Q: What does ωB97M-V/SMD//B3LYP-D4 with no outer waters give for [Si(C9H6NO)(OH)4]⁻(aq) (trigonal bipyramidal, singlet, ligand bound by 1 phenolic O; ligand, in any protonation state: 8-hydroxyquinolinate)?
A: The WBO(Si–O, ligand phenolic) is 0.48, the minimum Si–OH Wiberg bond order is 0.57 and the largest Si–hydroxide Wiberg bond order is 0.68.